Calculated properties

| Crystal | Case | Theory | Remark | Shift of the centroid of the O K-edge absorption (relative to the same atom without the defect, mean over 27 sites) [eV] | Shift of the centroid of the O K-edge absorption (relative to the same atom without the defect, lowest of 27 sites) [eV] | Shift of the centroid of the O K-edge absorption (relative to the same atom without the defect, highest of 27 sites) [eV] | Scatter (1σ) of the shift of the centroid of the O K-edge absorption (over 27 sites) [eV] | Shift of the centroid of the O K-edge absorption (relative to the same atom without the defect, mean over the 3 sites where it's bonded to 2 In and 2 Zn) [eV] | Shift of the centroid of the O K-edge absorption (relative to the same atom without the defect, mean over the 4 sites where it's bonded to 3 In and 1 Zn) [eV] |
|---|---|---|---|---|---|---|---|---|---|
| amorphous In-Zn oxide (In:Zn = 1:3) | O atom (of those within 4 Å) whose 1s level changes most at an O vacancy (charge 0) | r2SCAN with a full core hole | such values missed their lab check; a learned potential made the glass; most sites may ionize in a larger cell; some sites aren't minima in HSE06; some sites include a lasting rearrangement of the glass | -0.04 | -0.55 | 0.13 | 0.16 | -0.16 | -0.02 |